DFT results

Crystal	Space group	Functional	Bulk modulus [GPa]
YAgSi	P-6m2	DFT (PBEsol)	93